Calculated properties

Calculations on ZrTiGe2Si2 (C2) (+1% biaxial strain in the (001) plane) with r2SCAN yield an average volume per atom of 16.5 A^3/atom.